Computed values

r2SCAN+rVV10 predicts that Fe2LaGe2 in I4/mmm has an electric field gradient Vzz at the La site of -2.73 10²¹ V/m², a lanthanum quadrupole asymmetry parameter of 0.00 and a position of the highest-frequency ¹³⁹La NQR line of 2.92 MHz.

r2SCAN+rVV10 predicts that SnLa3NaSe3 in Pm-3m (element: La) has an electric field gradient Vzz at the La site of -8.38 10²¹ V/m², a lanthanum quadrupole asymmetry parameter of 0.00, a quadrupole coupling constant CQ of ¹³⁹La of 41.74 MHz and a position of the highest-frequency ¹³⁹La NQR line of 8.94 MHz.